DFT results

GGA-PBEsol gives Ta₆MoRh (No. 65) (at the lattice parameters of V₆MoRh) a calculated band gap of 0.00 eV.

vdW-DF-C09 predicts that ordered GaP₀.₈Sb₀.₂ (No. 160) (P = 3 GPa) (remark: doubtful: the gap is so narrow that the bands may be crossed or inverted) has a calculated band gap of 0.03 eV.

optB86b-vdW predicts that ZrNbMo4 (P-3m1) has a calculated band gap of 0.00 eV.

MGGAC predicts that Na₃GaP₂O₈ (No. 12) has a calculated band gap of 5.37 eV.

r²SCAN predicts that ordered Mg₀.₇₅Zn₀.₂₅Se (No. 8) has a calculated band gap of 2.71 eV.

LDA gives ZrAuCd₄ (No. 191) a calculated band gap of 0.00 eV.

HSE06+D3(BJ) gives Zr2Te4SeS (Pm) a calculated band gap of 0.00 eV.

HSE12s gives VGaF₆ (No. 148) a calculated band gap of 4.98 eV.

HSE12s+SOC predicts that Au₂GeSe₃ (No. 44) has a calculated band gap of 0.00 eV.

HSE predicts that InPS3 (Immm) has a calculated band gap of 2.29 eV.

HSE predicts that Rb₃AsO₄ (No. 173) has a calculated band gap of 3.93 eV.

TASK predicts that CuMn₂InTe₄ (No. 121) has a calculated band gap of 1.64 eV.

GW (G0W0@HSE06) gives InSnS₃ (No. 162) (at the lattice parameters of InGeS₃) a calculated band gap of 1.49 eV.

HSE gives NaIrTe2 (P63/mmc) a calculated band gap of 1.08 eV.

HSE predicts that Si₅C₃Ge₂ (No. 119) (ε_biax = +1.6% in the (001) plane) has a calculated band gap of 0.00 eV.

r²SCAN predicts that Mo₂Co₃Cu (No. 166) has a calculated band gap of 0.00 eV.

SCAN+rVV10 predicts that TaMoAuPt (No. 47) has a calculated band gap of 0.00 eV.

GGA-PBEsol predicts that NiTeSe4 (P-1) (on the lattice of PtTeSe4) has a calculated band gap of 0.00 eV.

LDA gives ordered Mo₀.₅W₀.₅Se₁.₇₅S₀.₂₅ (No. 8) (-0.5% uniaxial strain parallel to [001]) a calculated band gap of 0.82 eV.

GGA-PBEsol gives Sc3RuLiAg (I4/mmm) a calculated band gap of 0.00 eV.

DSH predicts that Na2YBiTe4 (P2/m) (+2% biaxial strain in the (100) plane) has a calculated band gap of 1.89 eV.

HSE gives ZrMo₂O₈ (No. 31) a calculated band gap of 4.65 eV.

HSE06+D3(BJ) gives Hf₃S₂Se₃Te (No. 8) a calculated band gap of 0.59 eV.

GGA-PBEsol gives AgHg₂InS₄ (No. 121) a calculated band gap of 0.00 eV.